First-principles data

We ran B2GP-PLYP-D3(BJ)//ωB97X-D3(BJ) on the gas-phase dissociative electron attachment e⁻ + Ta(NEt)Cl3 → TaCl3 + NEt⁻ (remark: not checked against measurements; a ground state's spin is unsure) and found that its thermodynamic threshold energy at 0 K is 6.29 eV. We ran CCSD(T)//ωB97X-D3(BJ) on dissociative electron capture by AlO(OH) in the gas phase giving AlO + OH⁻ (remark: not checked against measurements) and found that its thermodynamic threshold energy at 0 K is 3.08 eV. When the gas-phase dissociative electron attachment e⁻ + Zn(NEtMe)2 → Zn(NEtMe)⁻ + NEtMe is calculated with B2GP-PLYP-D3(BJ)//ωB97X-D3(BJ) (remark: not checked against measurements), the thermodynamic threshold energy at 0 K is 1.76 eV. We ran PBE0-D3(BJ)//ωB97X-D3(BJ) on dissociative ionization of gaseous SiF₃(OH) into SiF₂(OH) + F⁺ + 2 e⁻ by electron impact (remark: not checked against measurements) and found that its thermodynamic threshold energy at 0 K is 24.19 eV. We ran PBE0-D3(BJ)//ωB97X-D3(BJ) on the gas-phase dissociative electron attachment e⁻ + Si(OMe) → Si + OCH3⁻ (remark: not checked against measurements) and found that its thermodynamic threshold energy at 0 K is 3.00 eV. We ran ωB97M-V//ωB97X-D3(BJ) on the gas-phase dissociative ionization e⁻ + InCpCl2 → InCl2 + Cp⁺ + 2 e⁻ (remark: not checked against measurements) and found that its thermodynamic threshold energy at 0 K is 10.51 eV. When electron-impact cracking of C₃H₈ gas to C₂H₅⁺ + CH₃ + 2e⁻ (parent molecule: propane) is calculated with B2GP-PLYP-D3(BJ)//ωB97X-D3(BJ) (remark: this method's mean absolute error is over its lab check's limit), the thermodynamic threshold energy at 0 K is 11.74 eV. When the gas-phase dissociative ionization e⁻ + nBuOH → nBu⁺ (rearranged) + OH + 2 e⁻ (parent molecule: 1-butanol) is calculated with PBE0-D3(BJ)//ωB97X-D3(BJ), the thermodynamic threshold energy at 0 K is 10.88 eV. When the gas-phase ion-pair formation e⁻ + Si(NH2)(OMe)3 → Si(OMe)3⁺ + NH2⁻ + e⁻ is calculated with B2GP-PLYP-D3(BJ)//ωB97X-D3(BJ) (remark: not checked against measurements), the thermodynamic threshold energy at 0 K is 10.20 eV. We ran PBE0-D3(BJ)//ωB97X-D3(BJ) on the gas-phase ion-pair formation e⁻ + AlMe2(OEt) → AlMe2⁺ + OEt⁻ + e⁻ (remark: not checked against measurements) and found that its thermodynamic threshold energy at 0 K is 9.42 eV. When the gas-phase DEA pathway from BCl(AsH₃) to Cl plus a B(AsH₃)⁻ ion consisting of weakly bound subunits is calculated with ωB97M-V//ωB97X-D3(BJ) (remark: not checked against measurements; the neutral has a lower form), the thermodynamic threshold energy at 0 K is 4.33 eV. We ran PBE0-D3(BJ)//ωB97X-D3(BJ) on the gas-phase dissociative ionization e⁻ + WOBr4 → WBr4⁺ + O + 2 e⁻ (remark: not checked against measurements) and found that its thermodynamic threshold energy at 0 K is 13.53 eV.